According to RPBE, a (1 0 1)-oriented surface of orthorhombic MnCoGe (Pnma) (slab: large) has an adsorption energy of atomic carbon at the GGA-RPBE level of 1.92 eV, an adsorption energy of atomic oxygen at the GGA-RPBE level of -0.27 eV and a RPBE adsorption energy of C relative to that of O of 2.18 eV.
At the r²SCAN+rVV10 level, a (0 1 0)-oriented surface of orthorhombic IrPS (Pca2$_{1}$) shows an E$_{surf}$ of 1.39 J/m^2.
According to r2SCAN, monoclinic SrMnSiO$_{5}$ (C2/c) has a mean atomic volume of 11.5 Å3/atom.
According to PBEsol, C14 WBe$_{2}$ (P6$_{3}$/mmc) has a shear modulus G of 178 GPa and a Young's modulus of elasticity of 424 GPa.
According to HSE06, monoclinic CsYTiNbO$_{6}$F (P2$_{1}$) has a calculated energy gap of 4.86 eV.
At the HSE06 level, orthorhombic CsRbC$_{2}$O$_{4}$ (Pmc2$_{1}$) shows a calculated direct gap E$_{g}$^dir of 4.81 eV and a bandgap calculated with spin–orbit coupling (SOC) of 4.72 eV.
According to r2SCAN, Zr2WRu5B2 (P4/mbm) has a heat of formation of -0.62 eV per atom.
At the r²SCANh level, tetragonal CaTiO$_{3}$ perovskite shows a calculated energy gap of 3.59 eV. When CaTiO3 (perovskite) is measured, the band gap is 3.5 eV (approximate value).